Computed values

Task: estimate the WC result for W2MoS9 (Cmmm, orthorhombic).
Answer: cell volume per atom 27.3 Å³ per atom

Q: What does PBE give for SnC (R-3m, rhombohedral)?
A: The cell volume per atom is 17.1 Å³ per atom.

Q: What does PBEsol give for ScYLu2O6 (R32)?
A: The cell volume per atom is 13.2 Å³ per atom.

Task: estimate the MACE-MPA-0 (machine-learned potential) result for ordered In0.5Al0.5N (P-6m2, hexagonal).
Answer: cell volume per atom 13.0 Å³ per atom

Task: estimate the SevenNet-l3i5 (machine-learned potential) result for ordered Hf0.5Zr0.5N (Cm, monoclinic).
Answer: cell volume per atom 12.0 Å³ per atom

Task: estimate the PBEsol result for ordered Cd0.5Hg0.5S0.875Se0.125 (Pm, monoclinic) (+1% biaxial strain in the (001) plane).
Answer: cell volume per atom 25.8 Å³ per atom

Task: estimate the PET-OMat-S (machine-learned potential) result for GeSn2N4 (P21/m, monoclinic) (-1.5% uniaxial strain along [001]).
Answer: cell volume per atom 15.6 Å³ per atom

Task: estimate the PBEsol result for ordered Cd0.5Zn0.5S0.75Se0.25 (P3m1, trigonal) (-1.5% biaxial strain in the (0001) plane).
Answer: cell volume per atom 22.3 Å³ per atom

Q: What does r2SCAN give for Ga3AsSb2 (P3m1, trigonal) (+2% biaxial strain in the (0001) plane)?
A: The cell volume per atom is 27.7 Å³ per atom.

Task: estimate the PBE result for SbP4TaO10 (Pc, monoclinic).
Answer: cell volume per atom 15.4 Å³ per atom

Q: What does PBEsol give for IrCo2 (P-3m1, trigonal) (remark: not the ground state)?
A: The cell volume per atom is 11.9 Å³ per atom.

Task: estimate the PBEsol result for CCr2 (P-3m1, trigonal).
Answer: cell volume per atom 9.5 Å³ per atom